1. cubic GaP, palladium atom occupying a gallium lattice site, spin state with total moment 2 μB for defect charge +1 and 3 μB for defect charge 0: DD-r2SCAN (remark: the spin is unsure) ε(+1/0) − E_v 0.20 eV, E_c − ε(+1/0) 2.15 eV
2. clean cobalt (0001) surface, ordered monolayer of the thiol C6H5F9S (R-SH → RS* + ½ H2, R = 1H,1H,2H,2H-perfluorohexyl), surface density 3.17 molecules per nm², 1 in each cell: optB88-vdW on rev-vdW-DF2 geometries (remark: not checked against measurements; noisy by about 0.05 eV) work function of the surface without the monolayer 5.23 eV
3. amorphous SiO2 with 4.1 OH per nm², reaction O-H* + O-Mn(C5H5)* → (O)2Mn* + CpH (later ligand exchange; following O-H* + MnCp2 → O-Mn(C5H5)* + CpH; the grafted Mn is bonded to one O and one OH of the surface), 1.45 nm² cell: r2SCAN+rVV10 (remark: one patch of a glass that a learned potential made) ΔZPE‡ -0.13 eV, ZPE contribution to the reaction energy, taken to the separated products -0.04 eV
4. Nb in place of one Cu atom 1.0 Å below the Al-terminated θ-CuAl2(001) surface: r2SCAN+rVV10 on rescaled rev-vdW-DF2 geometries (remark: the same calculation in rev-vdW-DF2 missed its lab check on pure metals; reference state: a whole plane shifted sideways, so it may depend on the slab's size) segregation energy E_seg with respect to the same type of site at a depth of 3.5 Å (negative if this site is favoured) -0.84 eV
5. 4H-SiC, phosphorus atom occupying a silicon lattice site complexed with a magnesium atom occupying a silicon lattice site, 4H polytype, charge +1, spin 1, on the quasi-cubic site of Si and the quasi-cubic site of Si, about C1 symmetry, nucleus: C with 4 Si at 1.88 to 1.90 Å, 2.88 Å from the atom with the most spin: r2SCAN on HSE06 geometries (remark: in a test radical the isotropic part was over 25% off the all-electron value) isotropic HFCC for ¹³C 8.47 MHz, dipolar ¹³C hyperfine coupling constant T (A∥ = a_iso + 2T) 4.33 MHz
6. cubic GaAs, hydrogen interstitial complexed with a magnesium atom occupying a gallium lattice site, μ_tot(q = -1) = 1 μB, μ_tot(q = -2) = 0 μB, q = -1 in a metastable atomic configuration: HISS (remark: one charge is never the lowest (negative U); the pair isn't bound at some charges) ΔQ (-1/-2) 3.68 amu^½ Å, peak atomic displacement for the -1/-2 charge-state pair 0.29 Å
7. beta-Ga2O3 (C2/m, #12), indium atom occupying a gallium lattice site complexed with a beryllium atom occupying a gallium lattice site, charge +1, spin 1, on the Ga site with 4 O at a mean 1.84 Å and the Ga site with 6 O at a mean 2.00 Å, about C1 symmetry, nucleus: O with 1 Be at 1.76 Å, 1 Ga at 2.16 Å and 1 In at 2.26 Å, with the most spin: r2SCAN on HSE06 geometries (remark: in a test radical the isotropic part was over 25% off the all-electron value) isotropic ¹⁷O HFCC -51.1 MHz, axial component of the ¹⁷O hyperfine tensor, (A∥ − A_iso)/2 -58.0 MHz
8. hydrogen-covered silicon (001)-2×1 surface with its in-plane lattice parameter changed by +3.0%, neutral N atom on Si's site, 2.51 nm² supercell: rev-vdW-DF2//r2SCAN+rVV10 (remark: r2SCAN+rVV10 missed its lab check; includes a rearrangement of the surface) segregation energy from layer 9 to the surface layer, negative if favorable -0.92 eV, segregation energy to the 3rd atomic layer from the 9th, under a dimer row (negative = energetically favored) -0.51 eV, E_seg(9→4), inter-row site, negative = favourable 0.23 eV, segregation energy from layer 9 to layer 4 (beneath a dimer row), negative if favorable -0.28 eV
9. reaction ZrCpCl3(g) + 2 SiH3N(CH3)2(g) → ZrSi2(s) + CpH(g) + 2 CH3NCH2(g) + 2 H2(g) + 3 HCl(g): RPBE//rev-vdW-DF2 (remark: this method missed its lab check, putting depositions too far uphill) ΔE_rxn (electronic) 5.76 eV, reaction Gibbs energy at 200 °C with all gaseous species at partial pressures of 1 bar 2.35 eV, reaction Gibbs energy at 300 °C with all gaseous species at partial pressures of 1 bar 1.73 eV, reaction Gibbs energy at 400 °C with all gaseous species at partial pressures of 1 bar 1.11 eV
10. cubic Sc2O3 (Ia-3, #206), zirconium atom occupying a scandium lattice site complexed with an aluminum atom occupying a scandium lattice site, lowest-energy configuration for each charge state: HSE (remark: not checked against measurements) Ω_rel for q = -1 with E_F at the valence-band maximum -2.4 Å3, Ω_rel for q = -1 with E_F at the conduction-band minimum -3.7 Å3, lower bound over defect orientations of the formation energy change per unit tensile biaxial strain in the (001) plane, charge -1, Fermi level at VBM 23 meV/%, (dE_f/dε_∥)_max over orientations, (001) biaxial strain, tension positive, q = -1, E_F = E_VBM 39 meV/%, lowest slope of formation energy vs. tensile strain among defect orientations, uniaxial stress along [110], charge -1, Fermi level at the valence band maximum -17 meV/%, max. dE_f/dε over orientations (uniaxial stress ∥ [110], tensile ε > 0, q = -1, E_F = E_VBM) 34 meV/%
11. the aqueous cleavage of the Si-C bond of Si(OH)F2-CH2SiH3 (a cluster model of SiC or SiCO) by two HF, 3 further explicit waters, etchant at 1 mol/L, its parts already together, associative path: r2SCAN-D4/SMD//B3LYP-D4 (remark: this method missed its lab check; the change with temperature is unreliable; B3LYP-D4 and ωB97M-V disagree, so the saddle may be misplaced) per-bond log10 TST rate (rate in s⁻¹) for 1 M preassociated etchant at T = 80 °C -6.5
12. Ag-decorated (001) Σ5 twist GB in BCC Mo, segregant areal density 1.01 nm^-2: RPBE (remark: the same calculation in r2SCAN missed its lab check) strongest-binding-site segregation energy, relative to the most stable site in bulk Mo (negative if bound) -0.87 eV
13. SiH3SiH2SiH2 adsorbate on the Ni/Si-terminated NiSi(111) surface carrying 1.9 C2H5C5H4 per nm², supercell area of 1.54 nm²: RPBE//rev-vdW-DF2 (remark: the same calculation in rev-vdW-DF2 missed its lab check on clean surfaces; the clean surface's cell may differ in width) adsorption energy relative to that on the clean surface (positive = destabilized) 0.20 eV
14. the reaction Co(acac)3* + H* → Co(acac)2* + Hacac* on Co/Si-terminated CoSi(100) precovered with 10.2 H per nm², 1.56 nm² cell, Hacac: acetylacetone (enol), acac: acetylacetonate: harmonic transition-state theory on RPBE//rev-vdW-DF2 (remark: the barrier may be too low, as DFT didn't follow the whole path; DFT didn't follow the whole path; may be too fast, as any rise to the separated fragments isn't counted) log10 of the forward rate coefficient in s⁻¹ per surface site at 200 °C, for unit coverages of the reactants -18.4, log10 of the forward rate coefficient in s⁻¹ per surface site at 300 °C, for unit coverages of the reactants -13.4, log10 of the forward rate coefficient in s⁻¹ per surface site at 400 °C, for unit coverages of the reactants -9.8
15. MFM capacitor at V = 0 (film: Pca21 Hf0.5Zr0.5O2 (001), both electrodes: TaN (111) with Ta termination), 8 cation planes thick, ordered alloy, rock-salt TaN strained to fit the film, abrupt single-domain model, polarization counted from cubic fluorite, with 1 O added for each outermost cation at its top interface, polarized away from the top interface, planes counted from the interface that the polarization points away from: r2SCAN+rVV10 (remark: not checked against measurements) layer-averaged cation Bader charge (cation layer 7) 2.66 e, layer-averaged cation Bader charge (cation layer 8) 2.13 e
16. a-InGaZnO4 model prepared by cooling at 3 K/ps, O atom (bonded to 2 In, 1 Ga and 1 Zn; 3.94 Å from the defect) at an O vacancy with one H 4.4 Å away (charge +1; as H on metal; the missing O was bonded to 2 Ga and 1 Zn; the metals nearest to the vacant site are Ga at 1.8 Å, Ga at 2.0 Å, Zn at 2.7 Å, Zn at 2.9 Å and Zn at 3.2 Å): LAK on r2SCAN geometries (remark: such values missed their lab check; a learned potential made the glass; the sign means little, as η is near 1) ¹⁷O quadrupolar coupling constant C_Q -2.27 MHz
17. hexagonal MoP (P-6m2, #187), indium atom occupying a phosphorus lattice site: r²SCAN (remark: not checked against measurements) dissolution energy of In with elemental bulk In and P as reference states 3.57 eV
18. Al atom dissolved interstitially in amorphous Ge2As3Se5, charge state +3, E_F at midgap, averaged over the lowest-energy site of each cell: HSE06 on r2SCAN geometries (remark: not checked against measurements; a learned potential made the glass; the guest binds to a flaw of the glass in some cells) incorporation energy relative to an isolated Al atom -2.96 eV
19. amorphous In-Zn-O with In:Zn = 2:1, O atom (neighbours Zn at 1.94 Å (which has 4 O), In at 2.15 Å (6 O), In at 2.19 Å (6 O), In at 2.42 Å (6 O)), defect-free quenched configuration #1, spectral broadening 1 eV, measured ZnO peak used as the energy calibration standard: LAK with a full core hole on r2SCAN geometries (remark: such values missed their lab check; a learned potential made the glass) rising-edge energy at 0.25 Mb in the O K-edge absorption spectrum 531.71 eV, intensity-weighted mean energy of the O K-edge absorption (528–548 eV) 537.99 eV, E_peak (O K-edge XAS, peak 1 of 3) 533.5 eV, position of the 2nd of 3 oxygen K-edge absorption peaks 537.2 eV, O K-edge photoabsorption peak location (no. 3 of 3) 546.4 eV
20. orthorhombic ZrO2 (space group Pbca, antipolar), pinned to the (101) surface mesh of the polar phase at +1% biaxial strain, own lowest-energy film orientation: HSE06 on r2SCAN+rVV10 geometries (remark: not checked against measurements) energy relative to the polar orthorhombic Pca2_1 film -2.8 meV per formula unit
21. regular Si-Si bond near the SiO2/Si(001) interface (model 2), 1.9 Å into the Si from interface 1, total charge 0, reaction: Si-Si + NH3 → Si-NH2 + H-Si: HISS + transition-state theory with a kT/h prefactor (remark: one path at one site in one model; an end point may not be fully relaxed; more than one step, with one saddle converged; not checked against measurements) log10 k_r (s⁻¹, ZPE-corrected, T = 125 °C) -13.9, log10 k_r (s⁻¹, ZPE-corrected, T = 400 °C) -2.7
22. amorphous In-Ga-Zn oxide (In:Ga:Zn = 10:1:1), O atom (bonded to 4 In at 2.12 to 2.31 Å), defect-free, quenched sample 5: r2SCAN with semicore states (remark: such values missed their lab check; a learned potential made the glass) ¹⁷O quadrupolar coupling constant C_Q 2.38 MHz
23. a single Zr adatom at a close-packed step of Ni(100): RPBE (remark: the same calculation in r2SCAN+rVV10 missed its lab check on metal adatoms; the adatom is metastable, as it's lower once it enters or rearranges the surface) adatom adsorption energy at the lower step edge, referenced to the isolated atom (negative if bound) -6.805 eV
24. bare Ir(111), surface Ir atom (bonded to 9 Ir, and to Cl of the adsorbate; 0.1 Å above the adsorbate-free surface's top heavy atom; one of 3 alike) beside intact adsorbed GeCl4, coverage 0.98 per nm²: r2SCAN+rVV10 (remark: partly dissociated, with a bond stretched by over 18%; at best metastable, as a reacted form is lower) shortest Ir–Ir bond length 2.71 Å, maximum Ir–Ir bond length 2.75 Å, length of the Ir-Cl bond to the adsorbed species 2.39 Å